## aqueous [Zn(C6H5O7)(OH)(H2O)]²⁻, trigonal bipyramidal, singlet, ligand bound by 1 alcohol OH and 2 carboxyl O, protonated at coordinated alcohol O; ligand, in any protonation state: citrate
B3LYP-D4/C-PCM with 12 explicit outer waters results
dav(Zn–O_carboxyl): 2.034 angstrom
mean bond length from Zn to the ligand's alcohol OH: 2.199 Å
mean bond length ⟨Zn–OH⟩: 1.940 angstrom
d_avg(Zn–OH₂): 2.138 angstrom
number of H-bonds donated to outer-shell waters: 2
number of hydrogen bonds accepted from outer-sphere water molecules: 11

## Pb2ZrTiO6 (R3m), arsenic interstitial
r²SCAN with HSE06 band edges results
remark: a lower state may be missing; the host's gap is unsure
E(+1/-1) - E_VBM: 2.62 eV
E_CBM - E(+1/-1): 1.26 eV

## clean (110) surface of molybdenum, bis(cyclopentadienyl)dihydridomolybdenum adsorbed on a full inhibitor layer of bis(dimethylamino)dimethylsilane (bound by SiMe2(NMe2)2 → SiC6H17N2* + ½ H2; 2.0 per nm²), A = 1.54 nm², P = 10 Pa
transition-state theory on r²SCAN+rVV10 results
remark: not checked against measurements; with estimated vibrations
log10 of the equilibrium fractional coverage of the molecular (non-dissociated) precursor state at 250 °C, ignoring its reactions: -7.0

## rock salt AlN with Zn on 25% of the cation sites and V on 12.5% of the cation sites, stress-free, one quasi-random Al30Zn12V6N48 cell
PBEsol results
remark: the same calculation in r2SCAN+rVV10 missed its lab check
energy referenced to the wurtzite polymorph: 265.1 meV per formula unit

## O3* dissociation to O2* + O* at the (111) surface of nickel
r²SCAN+rVV10//rev-vdW-DF2 results
remark: not checked against measurements; a stray imaginary mode, so a lower structure may lie near
ΔrE for separately adsorbed species: -2.64 eV

## silanol-terminated SiO2 (α-cristobalite, (101) face) with 4.9 single ≡Si–OH sites per nm², C atom (in C8H11O2Si; bonded to 3 H and O; one of 2 alike) of the adsorbed product of the step O-H* + SiPh(OMe)3 → O-SiPh(OMe)2* + MeOH, adsorbate coverage of 0.61 per nm²
r²SCAN+rVV10 results
remark: the product may have lower forms
bonded C–H distance: 1.09 angstrom
bonded C–O distance: 1.44 angstrom
perpendicular height above the outermost heavy atom of the adsorbate-free substrate: 1.7 angstrom

## gas-phase reaction GeHF3 → GeF3 + H
a collision-limit estimate on ωB97M(2)//PBE0-D3(BJ) results
remark: not checked against measurements
log10 of the upper limit to the high-pressure-limit rate constant (s⁻¹) at 200 °C: -22.8
log10 of the upper limit to the high-pressure-limit rate constant (s⁻¹) at 300 °C: -15.9
log10 of the upper limit to the high-pressure-limit rate constant (s⁻¹) at 400 °C: -11.0

## HfO2 in the polar orthorhombic Pca2_1 structure with W replacing 12.5% of the cations and 6.25% of the cation sites left empty for charge compensation, zero pressure, single Hf26W4O64 SQS realization, uniform (no nucleation or domain walls) switching through the tetragonal phase
LDA results
remark: not checked against measurements; the tetragonal structure is distorted
energy barrier to polarisation reversal, ΔEb: 89.6 meV per formula unit
ΔE between final and initial polarization states, E_final − E_initial, with dopants kept on their original sites: 29.2 meV per formula unit
Ps = ΔP/2 along the c axis: 56.2 μC/cm2

## GaEt3 adsorbed on Si(100)-(2×1), with one F on each dimer atom, coverage 0.85 per nm², reacted: split into GaC4H10F (with F from the surface, unbound) and C2H5 (on Si), 1 Ga-C bond opened
rev-vdW-DF2//r²SCAN+rVV10 results
remark: not checked against measurements; other products may be lower
reactive adsorption energy E_ads vs. gas-phase adsorbate (more negative = stronger binding): -1.52 eV

## Au, substitutional lithium
r2SCAN results
remark: the same calculation in PBEsol missed its lab check
relaxation volume ΔV_rel: -3.8 Å³
formation energy sensitivity to equibiaxial tensile strain in the (111) plane, ∂E_form/∂ε: 20 meV/%
slope of defect formation energy vs. axial tensile strain, uniaxial stress in the [100] direction: 2 meV/%

## two-atom system of uncharged N and Ag in free space, lowest-lying state found, central collision (b = 0), energy in the centre-of-mass frame
scalar-relativistic MP2 results
remark: not checked against measurements
minimum internuclear distance at a collision energy of 1000 eV: 0.4358 angstrom
minimum internuclear distance at a collision energy of 3000 eV: 0.2814 angstrom

## amorphous InGaZnO4, Ga atom (bonded to 4 O and 1 H; to 4 O without the defect; 2.14 Å from the defect) at interstitial H (charge -1; as H on metal; nearest metals In at 1.9 Å, Zn at 2.1 Å, Ga at 2.1 Å, Zn at 2.3 Å and In at 3.1 Å)
HSE06 on r²SCAN geometries results
remark: such values missed their lab check; a learned potential made the glass; usually not the lowest form at this charge
⁷¹Ga quadrupole coupling constant (C_Q): 18.9 MHz